First-principles data

crystal  case  functional  remark  log₁₀ of the uptake selectivity ratio, TiN(100) over SiO$_2$, at 150 °C  log₁₀ of the uptake selectivity ratio, TiN(100) over SiO$_2$, at 250 °C  log₁₀ of the uptake selectivity ratio, TiN(100) over SiO$_2$, at 350 °C
bare TiN(100) versus amorphous SiO2 with 4.1 OH per nm²  initial uptake of bis(tert-butylimido)bis(dimethylamido)molybdenum after the inhibitor bis(dimethylamino)dimethylsilane (100 Pa; a layer with a one-molecule gap in each cell wherever it stays), precursor at 10 Pa  transition-state theory on optB88-vdW//r2SCAN+rVV10 (no better than guessing on published processes)  r2SCAN+rVV10 missed its lab check on sticking probabilities; first steps on ideal surfaces, not a film's selectivity; one patch of a glass that a learned potential made; the slab has a lower form; this approach missed its lab check on selectivity; uptake on SiO2 is rough; uptake on TiN(100) may be too high  2.6  4.4  5.6